Calculated properties

Q: What does r2SCAN+rVV10 give for an O dangling bond (backed by two Hf) with Cl in place of the O near the interface of amorphous HfO2 on monolayer MoS2 (1.2 angstroms inside the HfO2 (amorphous) from interface 2) (remark: one site in one model; shallow levels aren't counted)?
A: The stable charge across the gap of monolayer MoS2 is 0.00 e.

Q: What does HSE06+D3(BJ) give for interstitial O near the interface of amorphous Al2O3 on monolayer MoS2 (0.2 Å into the monolayer MoS2 from interface 1, bonded to 1 S at charge 0, bonded to 1 Al + 1 S at charge -2) (remark: one site in one model; shallow levels aren't counted; includes a wider rearrangement of the stack)?
A: The stable charge across the gap of monolayer MoS2 is 0.00 e.